## trigonal Zr₆O in P3̄1m, Beᵢ
GGA-PBEsol results
binding energy (BE) of one additional Be atom: -1.47 eV
relaxation volume of one Be interstitial: 11.2 Å^3
Be-induced change in net cell magnetic moment (one atom added): 0.00 μB

## orthorhombic Tl₂Cu₂GeTe₄ in Fmm2
HSE results
calculated minimum direct band gap: 0.72 eV
calculated Eg^SOC: 0.43 eV

## monoclinic C₆Te₂F₁₂(1 0 2) surface in P2₁/c
r2SCAN+rVV10 results
surface formation energy: 0.1 J/m²

## orthorhombic La₃PtSn in Pnma
r²SCAN results
average volume per atom: 31 A^3/atom

## orthorhombic La₈Ir₂₄Ga₁₅As in Cmm2
r²SCAN results
magnetization M: 0.0 μ_B/atom

## monoclinic TaCo₂B₂ in C2/m
r²SCAN results
surface energy weighted by Wulff facet area fractions: 2.451 J/m²
fraction of the Wulff shape covered by the predominant {hkl} family: 24 %
particle flatness (Wulff model): 1.08
equilibrium crystal shape (ECS) elongation: 1.12
Wulff shape sphericity Ψ: 0.93
formation energy of a 5 nm nanoparticle: -0.101 eV atom⁻¹

## monoclinic PbTi₂O₆ in C2/m, element: O
r2SCAN+U results
surface oxygen vacancy formation energy: 0.36 eV

## orthorhombic Sm₃InS₆ in Cmc2₁
HSE results
remark: 4f levels left out
calculated E_gap: 3.0 eV

## tetragonal Li₂CdSnTe₄ in I4̄
HSE06+D3 results
formation energy from the elements: -0.6 eV atom⁻¹

## tetragonal Gd₃Ga₂ in P4/mbm
r²SCAN results
equilibrium crystal shape (ECS) elongation: 1
particle flatness (Wulff model): 1.01
fraction of the Wulff shape covered by the predominant {hkl} family: 36 %
surface energy weighted by Wulff facet area fractions: 1.116 J/m²
formation energy of a 5 nm nanoparticle: -0.335 eV atom⁻¹
Wulff shape sphericity Ψ: 0.96

## β-diniobium carbide(101̄1) surface
the study of adsorption in HSE06 (starting from r2SCAN's structures) results
E_ads(H) from HSE06: -0.959 eV

## orthorhombic InBF₄ (indium(I) tetrafluoroborate) in Pnma, (0 0 1)-oriented surface
r²SCAN results
surface formation energy: 0.1 J/m²